{"compound": "SnHf4Se9Te", "space_group": "Cm", "system": "2D sheet, 2 monolayers", "method": "HSE06+D3", "computed energy gap [eV]": 0.61}
{"compound": "Cu2BaSb2Se6(010)", "space_group": "P-1", "system": "slab thickness = 13.6 Å", "method": "DFT-HSE06", "computed energy gap [eV]": 1.23}
{"compound": "Mg2GeSiN4", "space_group": "Pmn2_1", "system": "Bi at the Si position, 1/4 substitution", "method": "CAM-B3LYP", "computed energy gap between occupied and unoccupied states [eV]": 3.815, "total magnetization of the cell [Bohr magnetons]": 1, "maximum spin magnetic moment on a single atom [Bohr magnetons]": 0.266}
{"compound": "CdMg2S2Te", "space_group": "Cm", "method": "DFT-PBEsol", "V/N [Å^3/atom]": 20.8}
{"compound": "VMgI4", "space_group": "R-3m", "system": "Li at the Mg position, 1/4 substitution", "method": "MACE-MPA-0+D3(BJ) (machine-learned potential)", "substitution energy [eV]": 0.40}
{"compound": "Na3AuO2", "space_group": "P42/mnm", "system": "(100) surface, 9.7 Å film", "method": "DFT-HSE06", "computed direct gap Eg,dir [eV]": 2.595}
{"compound": "PdNiSn2", "space_group": "P-3m1", "system": "(10-10) surface, 10.4 Å film", "method": "DFT-HSE06", "computed energy gap [eV]": 0.00}
{"compound": "ZnCu2GeSe3Te", "space_group": "Amm2", "method": "PET-OMat-S (machine-learned potential)", "V/N [Å^3/atom]": 23.9}
{"compound": "PdNaPS4", "space_group": "Fmmm", "system": "neutral antisite P on the S sublattice, vs. pure elements, 28 atoms/cell", "method": "WC", "remark": "doubtful: it includes the strain energy of another functional's geometry", "formation enthalpy [eV]": 1.68}
{"compound": "Ca2Ga5Al3", "space_group": "P-4m2", "system": "neutral Al-on-Ga antisite (site 3 of 4), 30-atom cell, from the pure elements", "method": "DFT-r2SCAN", "formation enthalpy [eV]": 0.18}
{"compound": "Cs3Cl2Br", "space_group": "P-3m1", "method": "DD-RSH-CAM", "computed maximum gap around the Fermi energy [eV]": 7.950, "computed energy gap between occupied and unoccupied states [eV]": 7.950}
{"compound": "MgY2N", "space_group": "P63/mmc", "system": "Ni substituting for Mg, 1 in 8", "method": "r2SCAN+rVV10", "remark": "doubtful: it includes the strain energy of another functional's geometry", "substitution energy [eV]": 1.12}